formula  system  method  remark  net growth per cycle of aluminum at a deposition temperature of 100 °C [atoms/nm²]  net growth per cycle of nickel at a deposition temperature of 100 °C [atoms/nm²]  net growth per cycle of aluminum at a deposition temperature of 300 °C [atoms/nm²]  net growth per cycle of nickel at a deposition temperature of 300 °C [atoms/nm²]  net growth per cycle of aluminum at a deposition temperature of 400 °C [atoms/nm²]  net growth per cycle of nickel at a deposition temperature of 400 °C [atoms/nm²]
thermal ALD of NiAl on Al/Ni-terminated NiAl(110) from Ni(iPr-amd)2, then Al(CH3CH(CH2)CH3)3  doses: 10 Pa for 2 s then 100 Pa for 10 s, with 5 s purges, iPr-amd: N,N'-diisopropylacetamidinate  a mean-field microkinetic model on r²SCAN+rVV10//rev-vdW-DF2 (worse than guessing on published processes)  this model missed its lab check; the precursor already loosens a ligand as it lands; the model has no sink for the precursor's carbon, so any that stays limits growth; no growth of NiAl, with solid C favoured; that may be false, as this functional puts deposition too far uphill  0.00  0.00  0.00  0.00  0.00  0.00